{"compound": "AlIn3Sb2As2", "space_group": "C2", "method": "DFT-r2SCAN", "mean Sb-site bond distance (CN = 4) [Å]": 2.783}